DFT results

Within DFT-r2SCAN, Zr6AlN4 (Cmcm, no. 63) is found to have a net magnetic moment of 0.00 μB per atom. Bi2AgF12 (P-1, no. 2) was studied in r²SCAN+D4, where its net magnetic moment equals 0.00 μB per atom. Within DFT-r2SCAN, K2Te (Fm-3m) is found to have a net magnetic moment of 0.00 μB per atom. Within DFT-HSE06, Ti15Cu8SbO40 (P1, no. 1) is found to have a net magnetic moment of 0.08 μB per atom. Within DFT-r2SCAN, TaHf7O16 (P1, no. 1) (remark: the magnetic order is undecided) is found to have a net magnetic moment of 0.04 μB per atom. Within r²SCAN+rVV10, Ag2PdCs2 (R-3m, no. 166) (remark: the magnetic order is undecided) is found to have a net magnetic moment of 0.06 μB per atom. Within r²SCAN+rVV10, Zr4GaN3 (P6_3/mmc, no. 194) is found to have a net magnetic moment of 0.00 μB per atom. Within DFT-r2SCAN, Al2PdSr2 (Immm, no. 71) is found to have a net magnetic moment of 0.00 μB per atom. Within r²SCAN+rVV10, NbSeS (R3m) is found to have a net magnetic moment of 0.00 μB per atom. AlY4Se2 (Cmcm, no. 63) was studied in DFT-r2SCAN, where its net magnetic moment equals 0.00 μB per atom. Within DFT-r2SCAN, InPd2O4 (I4_1/a, no. 88) is found to have a net magnetic moment of 0.00 μB per atom. calcite-type ScBO3 (R-3c) was studied in r²SCAN+U, where its net magnetic moment equals 0.00 μB per atom. Within DFT-r2SCAN, Sm5Ir3 (P4/ncc) (remark: 4f moments left out) is found to have a net magnetic moment of 0.00 μB per atom. Within DFT-r2SCAN, NbSmBa2O6 (Fm-3m, no. 225) (remark: 4f moments left out) is found to have a net magnetic moment of 0.00 μB per atom. Within r²SCAN+rVV10, Sn16In31CoSe16 (P2, no. 3) is found to have a net magnetic moment of 0.00 μB per atom. Within DFT-r2SCAN, Sc2Rh (I4/mmm) is found to have a net magnetic moment of 0.37 μB per atom.